copper(I) dicyanamide (space group Cmcm)
functional: B3LYP
calculated E_gap: 4.20 eV